Task: estimate the GFN1-xTB (tight binding) result for orthorhombic CGeSi4 (Imm2, no. 44) (-1.5% uniaxial strain along [100]).
Answer: N(E) within ~0.2 eV of E_F 0.048 states/eV per atom, strain energy 2.135 meV/atom and σ (uniaxial, tension positive) -2.440 GPa

Q: What does WC give for orthorhombic AlSb (aluminum antimonide) (Pmmn, no. 59)?
A: The N(E) within ~0.2 eV of E_F is 0.498 states/eV per atom and the mean Fermi velocity ⟨v_F⟩ is 7.205 10⁵ m/s.